1. Ba₂Ru₃O₈(111) surface (space group C2/m): r²SCAN E_surf 0.81 J/m²